DFT results

With DFT-r2SCAN, we obtain for elpasolite ScKRb2F6 a nearest neighbours (Sc–F) of 2.01 Å, a nearest neighbours (K–F) of 2.50 Å and a nearest neighbours (Rb–F) of 3.20 Å.

With DFT-r2SCAN, we obtain for ZnMg2Ba in R3m an interband ε2 (0.5 eV) of 69, an interband ε2 (0.75 eV) of 54, an interband ε2 (1 eV) of 29, an interband ε2 (1.25 eV) of 20, an interband ε2 (1.5 eV) of 13 and an interband ε2 (2 eV) of 11.